Calculated properties

Crystal & Symmetry & Case & Method & Nearest-neighbor B-N distance (charge state +2) [Å] & B displacement from the ideal lattice site, charge state +2 [Å] & Nearest-neighbor B-N distance (charge state +1) [Å] & B displacement from the ideal lattice site, charge state +1 [Å] & Nearest-neighbor B-N distance (charge state 0) [Å] & B displacement from the ideal lattice site, charge state 0 [Å] \\
\hline
beta-Si3N4 & P63/m & B on N's site, on the 2c site with 3 Si neighbours at a mean 1.73 Å & DFT (r2SCAN) & 1.59 & 0.85 & 1.67 & 0.75 & 1.75 & 0.65 \\